Simulation summary

According to PET-OMAD-S+D3(BJ) (machine-learned potential), Sr3MgO4 [Pm-3m] (remark: doubtful: the cell and its end members may not have kept one structure) has a ΔE_mix vs. Fm-3m SrO and Fm-3m MgO of 216.0 meV atom⁻¹.